| Formula | Space group | System | measured | Method | Remark | Result |
|---|---|---|---|---|---|---|
| Pt$_5$PdSe$_{12}$ (platinum palladium selenide) | C2/m | - | - | rev-vdW-DF2 | - | density of states within about 0.4 eV of the Fermi energy 0.290 states/eV per atom |
| CaCdPH | P63mc | +2% biaxial strain in the (0001) plane, other dimensions held | - | r²SCAN | doubtful: two programs disagree under PBEsol | harmonic average of the effective mass of holes over crystal directions 0.819 m_e |
| CuAl2O4 | Fd-3m | -0.5% uniaxial strain along [001] | unstrained CuAl2O4 (spinel, Fd-3m): density 4.6 g/cm³ (X-ray density) | r²SCAN | doubtful: the cells may differ in a second way, such as a distortion that only some of them made, so their differences needn't come from the stated change | theoretical density 4.533 g/cm3; minimum distance from Al to its nearest neighbors 1.906 Å; distance from Al to its farthest first-shell neighbor 1.935 Å; mean ε$_{trans}$ 0.825 % |
| gamma-magnesium orthogermanate | - | at 2.5 GPa | Mg2GeO4 (spinel, Fd-3m): optical gap 5.1 eV (film, spectroscopic ellipsometry) | PBEsol | - | calculated energy gap 3.34 eV |